1. ordered Rb1.25Na0.75S [Pm]: DFT (r2SCAN) average distance from the Na site to the atoms in its nearest-neighbour shell 3.528 Å